Computed values

bare Al(111), surface Al atom (bonded to 6 Al, and to N of the adsorbate; 0.4 Å above the adsorbate-free surface's top heavy atom; one of 3 alike) beside reacted Sn(NMe2)4 (split into C6H18N3Sn (on Al) and C2H6N (on Al)), coverage 0.91 per nm²
functional: r2SCAN on r2SCAN+rVV10 geometries
remark: other products may be lower
Bader charge of Al (ground state): 0.81 e
Bader charge of Al (with the core hole, counting its charge): -0.36 e
range of the initial-state Al 2p3/2 shifts over the like atoms (highest less lowest): 0.19 eV

the reactant complex of the gas-phase ligand exchange WH3Cl2 + BH3 → WH4Cl + BH2Cl, doublet
functional: ωB97X-D3(BJ)
remark: a structure keeps a stray imaginary mode
W-Cl distance (bond that the reaction breaks): 2.26 Å
W-Cl Mayer bond order (bond that the reaction breaks): 1.17
B-H distance (bond that the reaction breaks): 1.29 Å
B-H Mayer bond order (bond that the reaction breaks): 0.58
W-H distance (bond that the reaction forms): 1.91 Å
W-H Mayer bond order (bond that the reaction forms): 0.37

wurtzite GaN, Mn-on-Ga substitution adjacent to a Zn-on-Ga substitution, charge 0, spin 3/2, about Cs symmetry, nucleus: Ga with 4 N at 1.94 to 1.95 Å, 3.22 Å from the atom with the most spin, mean of 2 alike
functional: DD-PBE0 on HSE06 geometries
remark: the isotropic part lacks core polarization
isotropic ⁶⁹Ga hyperfine coupling a: 19.5 MHz
axial ⁶⁹Ga hyperfine coupling b (A∥ = a + 2b): 1.65 MHz

gaseous IrCp(vtms)(CO)⁻, doublet, anion of: carbonyl(cyclopentadienyl)(vinyltrimethylsilane)iridium
functional: ωB97X-D3(BJ)
remark: the ion is at best metastable
Hirshfeld spin population on the vinyltrimethylsilane ligand: 0.11
Hirshfeld spin population on the carbonyl ligand: 0.10

hexagonal La2O3 (No. 164), Hf-on-La substitution adjacent to a vacant O site, charge 0, spin 1/2, on the O site with 4 La at a mean 2.39 Å, about Cs symmetry, nucleus: La with 7 O at 2.37 to 2.78 Å, 3.86 Å from the atom with the most spin
functional: PBEsol on HSE06 geometries
remark: this charge is never the stable one
net spin on the atom (in its Voronoi cell): 0.045 electrons

the gas-phase ligand exchange VOCl3 + Al(C2H5)3 → VO(C2H5)Cl2 + Al(C2H5)2Cl
functional: ωB97X-D3(BJ)
V-C distance (new bond in the first product): 1.98 Å
V-C Mayer bond order (new bond in the first product): 1.10
Hirshfeld charge on the V in the first product: 0.46 e
Al-Cl distance (new bond in the second product): 2.11 Å
Al-Cl Mayer bond order (new bond in the second product): 1.14
Hirshfeld charge on the Al in the second product: 0.56 e

interstitial W atom in amorphous hydrogenated silicon carbonitride, a-SiCN:H, containing 39 at.% H, charge state +2, averaged over the lowest-energy site in each cell
functional: r2SCAN
remark: this method missed its lab check; the glass is a bond-switching model
distance from W to its nearest atom: 1.69 Å

monoclinic HfO2 (P21/c), C on O's site next to Nb on Hf's site, in its lowest form at each charge
functional: HSE06
remark: the supercell may bias an open shell's anisotropy; not checked against measurements
slope of the formation energy with tensile biaxial strain in the (001) plane (charge +2, Fermi level at the valence band top): 31 meV/%
slope of the formation energy with tensile strain under uniaxial stress along [100] (charge +2, Fermi level at the valence band top): 44 meV/%